| Compound | Space group | Method | Result |
|---|---|---|---|
| HfNbGe | Pnma | r²SCAN | mean Bader basin volume (Hf) 15.6 Å³; mean Bader basin volume (Nb) 17.7 Å³; mean Bader basin volume (Ge) 21.3 Å³ |
| Pd8AuTe2 | C2/m, monoclinic | r²SCAN | states at Fermi level with spin-orbit coupling 0.48 per eV per atom |
| Ba4BiPO | I4mm, tetragonal | r2SCAN+rVV10 | electron effective mass 0.29 m_e |
| K2NaRuF6 | P21/c | r²SCAN | formation energy -2.65 eV/atom |
| KNpSnBr6 | P-31c, trigonal | r2SCAN+rVV10 | site moments (Np) 3.76 μB |
| Hf3Zr3NbN8 | R-3m | r²SCAN | interband ε2 (0.5 eV) 59; interband ε2 (0.75 eV) 30; interband ε2 (1 eV) 14; interband ε2 (1.25 eV) 11; interband ε2 (1.5 eV) 5.5; interband ε2 (2 eV) 1.6 |
| SrMgZn | P4/nmm, tetragonal | r²SCAN | states at the Fermi level per eV per atom of its element (Sr 4d) 0.87; states at the Fermi level per eV per atom of its element (Zn 3d) 0.004 |
| SrCu2Zn9 | I41/amd, tetragonal | r²SCAN | resistivity times mean free path along worst axis 26.8 ×10⁻¹⁶ Ω m² |